Computed values

With r2SCAN+rVV10, we obtain for AgScCl4 (silver scandium chloride) [#12] an effective mass of holes in the b direction of 1.2 m_e, a m* of holes at 17° from the c-axis of 1.8 m_e and a hole effective mass at 17 degrees from the direction perpendicular to the bc plane of 4.9 m_e.